DFT results

We ran LDA on InAg2Au6 (space group C2/m, No. 12) (remark: doubtful: it includes the strain energy of another functional's geometry) and found that its ΔHf is -0.1 eV atom⁻¹.

We ran r²SCAN on a neutral Ag-on-Bi antisite (Ag_Bi) in BiAgLa2 (space group P4/mmm, No. 123) (32-atom cell, from the pure elements) and found that its ΔEf is 1.9 eV.

We ran r²SCAN on NiCo3Se8 (space group C2/m, No. 12) (remark: doubtful: it includes the strain energy of another functional's geometry) and found that its ΔHf is -0.3 eV atom⁻¹.

When a (010)-oriented surface of BiSnSe3 (space group P2_1/m, No. 11) (6.0 Å film) is calculated with LDA, the DOS within ~0.2 eV of EF is 0.335 states/eV per atom.